Simulation summary

| Formula | Space group | Functional | Result |
|---|---|---|---|
| TlBi16Mg7O48 | Fmmm | r2SCANh | formation enthalpy -1.29 eV/atom |
| Ag2ZnSnS4 | I-4, no. 82 | HSE06 | calculated E_g^dir 1.64 eV; calculated E_g (with SOC) 1.64 eV |
| Ba2InNbO6 | Fm-3m | HSE06 | calculated band-gap energy 5.16 eV |
| Ba2BiIrO6 | R-3, no. 148 | r2SCAN | density 8.39 g/cc; signed distance to the hull of all other phases (positive above) 20 meV/atom; cohesion energy 4.96 eV/atom |